| Crystal | System | Method | Remark | Shortest H-bond distance r(H···O), adsorbate I-H donor [angstrom] | Largest Δr(I–H) upon adsorption [angstrom] |
|---|---|---|---|---|---|
| HI/α-cristobalite SiO2(101), surface groups: 2.4 OSiMe3 nm⁻² + 2.4 OH nm⁻² | molecular adsorbate, areal density 0.61 nm⁻² | r2SCAN+rVV10 | one of several forms of this termination | 1.88 | 0.025 |